compound  space group  system  theory  remark  result  experimental value
3C-gallium phosphide (110)  -  t_film = 11.6 Å  DFT-PBE  -  ionization potential 5.31 eV  ionisation energy = 5.98 eV (single crystal, (110) face, 1x1 surface)
Y2LiNaSe4  C2/m, monoclinic  neutral interstitial Y, 32-atom supercell, referenced to the pure elements  DFT-PBE  doubtful: it includes the strain energy of another functional's geometry  formation energy -0.14 eV  -
In5P3As2 (100)  I-4m2, tetragonal  t_film = 6.4 Å  WC  -  ionization potential 4.95 eV  -
barium metatantalate (100)  Pbam, orthorhombic  t_film = 9.1 Å  HSE06@PBE  -  ionization potential 7.04 eV  -
chalcopyrite copper gallium diselenide (110)  I-42d, tetragonal  t_film = 8.0 Å  DFT-PBEsol  -  electron affinity 4.23 eV  CuGaSe2 (I-42d): electron affinity = 4 eV
MoAsF  R3m, rhombohedral  -  DFT (r2SCAN)  -  mean electron effective mass 0.84 electron masses  -
CdMnTe2  P-3m1  -  DFT (LDA)  -  formation energy 0.04 eV per atom  -
potassium sulfide (111)  Fm-3m, cubic  t_film = 16.6 Å  PBE+D3  doubtful: it includes the strain energy of another functional's geometry  surface energy 0.27 J/m²  -
Ti2SiGe (100)  C2/m, monoclinic  t_film = 4.3 Å  DFT-PBEsol  -  work function 3.73 eV  -
Hf4S2Se3Te3  P3m1  -  r2SCAN+D3(BJ)  -  lattice constant a 3.792 Å; lattice constant c 25.45 Å  -
PbCa3F8  P4/mmm, tetragonal  substitutional Bi on the Pb site, 1-in-4 replacement  PBE+D3(BJ)  doubtful: it includes the strain energy of another functional's geometry  substitution energy 2.49 eV  -
AlIr3  Pm-3m, cubic  neutral vacancy on the Al sublattice, 32-atom simulation cell  rev-vdW-DF2  -  density of states within about 0.4 eV of the Fermi level 0.952 states/eV per atom  -